β-Si3N4(0001) with 6.0 NH2/nm² and 6.0 NH/nm², band of the antisymmetric C-H stretch of CH3 bonded to Si (4 modes per cell) at the reacting site after the step N-H* + SiMe3Cl → N-SiMe2Cl* + CH4, cell area 1.5 nm²
functional: r2SCAN+rVV10
remark: such values missed their lab check in r2SCAN+rVV10; the product may have lower forms
harmonic wavenumber of the band's lowest mode: 3094 cm-1
harmonic wavenumber of the band's highest mode: 3115 cm-1

α-quartz SiO2 in P3221, Sn on Si's site, charge -1, spin 1/2, about C1 symmetry, nucleus: Sn with 4 O at 1.98 to 2.07 Å, part of the defect and with the most spin
functional: DD-PBE0 on HSE06 geometries
remark: a lower, rearranged state exists
net spin on the atom (in its Voronoi cell): 0.461 electrons

CCHC on Rh(111)
functional: RPBE//rev-vdW-DF2
remark: the same calculation in rev-vdW-DF2 missed its lab check
formation energy (against CH4(g) and H2(g)): 4.90 eV

isolated neutral F–Fe atom pair, lowest electronic state found, relative to the separated-atom limit
functional: scalar-relativistic CCSD(T)
remark: not checked against measurements
interaction energy (0.125 Å apart): 11315.9 eV
interaction energy (0.15 Å apart): 8185.9 eV
interaction energy (0.2 Å apart): 4646.2 eV
interaction energy (0.25 Å apart): 2881.9 eV
interaction energy (0.3 Å apart): 1922.6 eV
interaction energy (0.35 Å apart): 1346.1 eV

gaseous SiCl2(NEt2), name: dichloro(diethylamido)silicon
functional: ωB97M-V without VV10//ωB97X-D3(BJ)
dipole moment: 3.10 D

unsupported 3-cation-layer (111) slab cleaved from ferroelectric o-Hf0.5Zr0.5O2 (Pca21), polar axis: c, ordering: alternate Hf/Zr planes, surface substitution: O → 2 F, count on each face: 4 per 45 Å² cell
functional: one-shot HSE06 on r2SCAN+rVV10 orbitals and geometries
remark: not checked against measurements; it may have no barrier to the lower form; only metastable
change in ionisation energy from the bare film (from the bulk band edge, mean of both faces): 1.71 eV

polar orthorhombic (Pca21) Hf0.5Zr0.5O2 with Ge on 6.25% of the cation sites, (001) film at -3% biaxial strain, one quasi-random Hf15Zr15Ge2O64 cell, uniform polarization reversal with the polar and spacer layers swapping roles
functional: HSE06 on r2SCAN+rVV10 geometries
remark: not checked against measurements
switching barrier: 58.2 meV per formula unit

gas-phase reaction P(NEtMe)3 → P(NEtMe)2 + NEtMe
functional: CCSD(T)//PBE0-D3(BJ)
remark: not checked against measurements
bond dissociation enthalpy at 298 K: 290.7 kJ/mol